We ran DD-RSH-CAM on a vacancy on the Te sublattice (V_Te) in CsNaTe in P4/nmm (remark: further charges may be stable) and found that its transition level above valence band (+2/+1) is 1.65 eV, its transition level below conduction band (+2/+1) is 2.17 eV, its transition level above valence band (+1/0) is 2.63 eV and its transition level below conduction band (+1/0) is 1.19 eV.
We ran DFT-r2SCAN on F on C's site next to vanadium (V, which isn't a vacancy) on Si's site in 4H-SiC in P63mc and found that its metastable transition level above valence band (+2/+1) is 1.05 eV and its metastable transition level above valence band (+1/0) is 1.19 eV.
We ran DFT-r2SCAN on the (110) facet of Yb2MgS4 in Fd-3m (top layer a half-occupied layer of YbS2, then YbMgS2) and found that its surface energy is 0.88 J/m2.
When N incorporated on the Te sublattice paired with Al incorporated on the Zn sublattice (N_Te–Al_Zn) in ZnTe is calculated with DFT-r2SCAN, the binding energy (positive if they attract) (Al_Zn(+1) + N_Te(-1) → Al_Zn–N_Te(0)) is 0.87 eV.
We ran DFT-r2SCAN on a substitutional Si impurity paired with a substitutional Ga impurity (Si_Ge–Ga_Ge) in Ge and found that its lowest energy found relative to the nearest pair (charge -1, 4.01 Å apart) is -0.03 eV, its lowest energy found relative to the nearest pair (charge -1, 4.71 Å apart) is -0.02 eV and its lowest energy found relative to the nearest pair (charge -1, 5.68 Å apart) is -0.03 eV.
We ran r2SCAN with HSE06 band edges on antisite P on the In sublattice (P_In) in In3GaP4 in P-43m and found that its emission width at 300 K (hole capture at charge +1) is 0.36 eV.
We ran r2SCAN with HSE06 band edges on Nb incorporated on the W sublattice (Nb_W) in scheelite SrWO4 (remark: further charges may be stable) and found that its emission width at 300 K (electron capture at charge 0) is 0.66 eV.
We ran r2SCAN with HSE06 band edges on Sb incorporated on the Ge sublattice (Sb_Ge) in MgGa2GeN4 in I-42m (in the growth regime where the defect forms most readily) (remark: further charges may be stable) and found that its formation energy with Fermi level at valence band top (charge +1) is 0.21 eV.
When the (001) surface of Zn3MoN4 in Pmn21 (ending in N over Zn3Mo, from the bulk band edges) is calculated with DFT-HSE06, the electron affinity is 4.47 eV.
When the (0001) facet of TaNb2B6 in P6/mmm (top layer 2 B, then Ta and, on the other side, top layer Nb, then 2 B and Nb) is calculated with DFT-r2SCAN, the mean surface energy is 2.82 J/m² and the mean tensile surface stress averaged over directions is 1.5 N/m.
We ran DFT-r2SCAN on the (101) facet of WNi6Ga in P4/mmm (top layer a half-occupied layer of NiGa, then 2 Ni) and found that its tensile surface stress averaged over directions is 2.8 N/m.
When the (100) facet of PrHo3S6 in P21/m (top layer S, then Ho and S, from the bulk band edges) is calculated with DFT-r2SCAN (remark: 4f levels left out), the ionization energy is 5.46 eV.
We ran DFT-r2SCAN on the (100) surface of Lu2SiO5 in P21/c (ending in O over LuO, from the bulk band edges) and found that its electron affinity is 1.22 eV.
When the (110) facet of Ca4BiPO in I4mm (top layer a half-occupied layer of Ca, then Ca2BiPO, from the bulk band edges) is calculated with DFT-HSE06, the ionization energy is 2.75 eV.
We ran DFT-r2SCAN on the (31-1) facet of MgGa2F6 in C2/c (top layer a half-occupied layer of F, then F, a half-occupied layer of F and F) and found that its filled surface states above valence top is 0.27 eV and its tensile surface stress averaged over directions is 0.9 N/m.
When the (101) facet of ZrS3 in P21/m (top layer S, then S and ZrS, from the bulk band edges) is calculated with r2SCAN+rVV10, the electron affinity is 4.64 eV.
We ran r2SCAN with HSE06 band edges on a vacancy on the Zn sublattice (V_Zn) in defect spinel Zn2Ti3O8 (in the growth regime where the defect forms most readily) (remark: further charges may be stable) and found that its formation energy with Fermi level in mid gap is 2.18 eV.
We ran r2SCAN+rVV10 with HSE06 band edges on As on Mo's site in 2H-MoS2 in P63/mmc and found that its unpaired electrons (charge 0) is 1, its unpaired electrons (charge -1) is 0.00 and its unpaired electrons (charge -2) is 1.
We ran DFT-r2SCAN on B on Si's site next to Zr on Si's site in alpha-quartz SiO2 in P3221 and found that its transition level above valence band (0/-1) is 1.32 eV.
When a random alloy of (VxCr1−x)2WO6 (x = 0.75) in P42/mnm is calculated with r2SCAN+U, the formation energy is -2.40 eV/atom.
We ran r2SCAN+rVV10 on AgMg2AlTe4 in I-42m and found that its volume is 31.8 Å³/atom.
When the (001) surface of K2CdSb(SH)S3 in P-1 (ending in K over Sb) is calculated with r2SCAN+rVV10, the surface energy is 0.39 J/m2.
When Mg migration by the vacancy mechanism in MgB9N in R-3m (charge: 2, path: the easiest) is calculated with r2SCAN on a learned potential's paths, the migration barrier is 1.10 eV.
We ran DFT-r2SCAN on a neutral vacancy on the vanadium sublattice (v_V) in V2Se3 in P21/m (2e (0.11, 0.25, 0.14), V-rich environment) and found that its unrelaxed formation energy is 3.38 eV and its change of net moment is 4.2 μB.
When Mg incorporated on the Ga sublattice (Mg_Ga) in GaN is calculated with DD-RSH-CAM, the zero phonon line (electron capture at charge 0) is 2.87 eV, the relaxation energy (electron capture at charge 0) is 0.58 eV, the mean phonon energy (electron capture at charge 0) is 59 meV, the lower bound on the Huang Rhys factor (electron capture at charge 0) is 9.8, the classical barrier to nonradiative capture (electron capture at charge 0) is 2.29 eV and the emission peak if radiative (electron capture at charge 0) is 2.30 eV.
When P on N's site in Sr2CrN3 in P-1 (site 2i at 0.13 0.35 0.74) is calculated with r2SCAN with HSE06 band edges, the unpaired electrons (charge 0) is 0.00 and the unpaired electrons (charge -1) is 1.
When O incorporated on the P sublattice (O_P) in KZn4P3 in R-3m (growth environment most conducive to this defect, lattice site 6c (0, 0, 0.27)) is calculated with r2SCAN with HSE06 band edges, the formation energy with Fermi level in mid gap is 1.75 eV.
We ran DFT-r2SCAN on Cu_i diffusion in ordered ferroelectric HfZrO4 in Pc (q=+2, unpaired electrons: 1) and found that its migration barrier (along [1 0 0]) is 1.84 eV, its upper bound on the migration barrier (within the (0 1 0) plane) is 2.20 eV and its upper bound on the migration barrier (in all three dimensions) is 3.45 eV.
When the (01-12) surface of Rb4CdBr6 in R-3c (ending in half a plane of Rb over Br, from the bulk band edges) is calculated with DFT-HSE06, the electron affinity is 0.78 eV.
When a vacancy on the La sublattice (V_La) in tetragonal LaOF is calculated with DFT-HSE06, the transition level above valence band (+1/0) is 1.39 eV and the transition level below conduction band (+1/0) is 4.98 eV.
When the (0001) surface of corundum-type In2O3 in R-3c (ending in In over 3 O, from the bulk band edges) is calculated with DFT-r2SCAN, the ionization energy is 6.66 eV. As measured, In2O3 (Ia-3) has an ionisation energy of 8.15 eV.
We ran PBE0 on C on O's site next to interstitial Li in β-Ga2O3 in C2/m (remark: the host may rearrange around C_O–Li_i(+3)) and found that its transition level above valence band (+3/+1) is 2.31 eV.